According to DD-PBE0 on HSE06 geometries, Pt on Zr's site in monoclinic ZrO2 (space group P21/c) (charge +2, spin 1, about C1 symmetry, nucleus: Zr with 7 O at 2.05 to 2.28 Å, 3.72 Å from the atom with the most spin) (remark: not checked against measurements; a lower, rearranged state exists) has a quadrupole interaction constant eQV_zz/h for zirconium-91 of -19.1 MHz.
According to HSE06 hybrid DFT, platinum replacing hafnium (PtHf) in ordered Hf0.5Zr0.5O2 (space group Pc, monoclinic) (polar orthorhombic phase, Hf and Zr in alternate (001) planes, charge +1, spin 1/2, about C1 symmetry, nucleus: Zr with 7 O at 2.01 to 2.38 Å, 2.38 Å from the atom with the most spin) (remark: not checked against measurements) has a quadrupole interaction constant eQV_zz/h for zirconium-91 of -47.3 MHz and an EFG asymmetry (Vxx − Vyy)/Vzz of 0.38.